Calculated properties

CsCl-type LaTl (space group Pm-3m), neutral B interstitial, 32-atom cell
functional: DFT (r2SCAN)
density of states within about 0.4 eV of the Fermi level: 0.764 states/eV per atom

(001) TlCdBr3 surface (space group Pnma), thickness t = 22.8 Å
functional: SG4
electron affinity: 3.3 eV